Calculated properties

Calculations on an additional zinc atom in the amorphous W50Si20N30 matrix (relaxed from the largest voids, mean over sites) with r²SCAN (remark: a learned potential made the glass) yield a Bader charge of Zn (at rest) of 0.44 e, a Bader volume of Zn (at rest) of 11.2 Å³, a magnetic moment of Zn (at rest) of 0 μB and a distance from Zn to its nearest atom (at rest) of 2.15 Å.
With ωB97M-V//ωB97X-D3(BJ), we obtain for the vapour-phase ligand metathesis SiH(N(CH3)2)3 + SiH2Cl2 → SiCl(N(CH3)2)3 + SiH3Cl a Eckart tunneling factor at the highest transition state (100 °C) of 1, a Eckart tunneling factor at the highest transition state (200 °C) of 1, a Eckart tunneling factor at the highest transition state (300 °C) of 1 and a Eckart tunneling factor at the highest transition state (400 °C) of 1.
With PBEsol on rescaled r2SCAN geometries, we obtain for a free-standing 0.56 nm diameter [100] nanowire of cubic AlMo3 (Pm-3n, No. 223) (8 atoms per repeat, as Al2Mo6, 300 K, current along the wire) (remark: not checked against measurements) a ballistic conductance (Fermi level shifted by -0.2 eV) of 4.95 G₀, a ballistic conductance (Fermi level shifted by -0.1 eV) of 5.54 G₀, a ballistic conductance (Fermi level shifted by +0.1 eV) of 4.25 G₀ and a ballistic conductance (Fermi level shifted by +0.2 eV) of 5.54 G₀.
With r2SCAN on HSE06 geometries, we obtain for the Ge_{Al}-Si_{Al} associate in AlN (aluminum nitride) (charge +1, spin 1/2, about Cs symmetry, nucleus: Ge with 4 N at 1.93 to 2.24 Å, part of the defect and with the most spin) (remark: this charge is never the stable one; the isotropic part lacks core polarization) an isotropic ⁷³Ge hyperfine coupling a of -713 MHz and an axial ⁷³Ge hyperfine coupling b (A∥ = a + 2b) of -8.65 MHz.
Calculations on an O atom (neighbours Ga at 1.84 Å (which has 5 O), Ga at 1.87 Å (4 O)) in amorphous phase of In-Ga-Zn-O with 2:3:1 cation stoichiometry (defect-free, quenched sample 5) with r2SCAN ΔSCF (remark: not checked against measurements; a learned potential made the glass) yield a core-level O 1s binding-energy shift (relative to its element's mean in the defect-free film) of -0.29 eV.
With HSE06 on r2SCAN geometries, we obtain for a Ga atom (bonded to 5 O; 3.55 Å from the defect) at interstitial H (charge -1; as H on metal; nearest metals Zn at 1.7 Å, Zn at 1.8 Å, Ga at 3.1 Å, Zn at 3.1 Å and Ga at 3.2 Å) in amorphous phase of In-Ga-Zn-O with 3:2:1 cation stoichiometry (remark: such values missed their lab check; a learned potential made the glass; usually not the lowest form at this charge) a quadrupole coupling C_Q of ⁷¹Ga of -6.5 MHz.
Calculations on polar Pca2₁ HfO2 with cation-site fractions of 12.5% Al and 6.25% W (stress-free, one quasi-random Hf26Al4W2O64 cell, single domain, axis 1 the long one and 3 along the polarization as counted from fluorite) with r2SCAN+rVV10 (remark: not checked against measurements) yield a piezoelectric constant d33 of -3.3 pm/V, a piezoelectric constant d31 of -14.6 pm/V, a piezoelectric constant d32 of -2.3 pm/V, a piezoelectric constant d15 of -13.4 pm/V, a piezoelectric constant d24 of 6.4 pm/V and a piezoelectric constant d33,f of a clamped film (along c) of -5.85 pm/V.
Calculations on zinc blende Al0.75Sc0.25N with C on 4.17% of the anion sites and O on 4.17% of the anion sites (stress-free, one quasi-random Al36Sc12C2N44O2 cell) with r2SCAN+rVV10 (remark: not checked against measurements) yield an energy relative to the wurtzite phase of 116.3 meV per formula unit.